At the DFT-LDA level, TaNb in P4/mmm (remark: doubtful: it includes the strain energy of another functional's geometry) shows a ΔE vs. Fd-3m order of -2.377 meV per atom.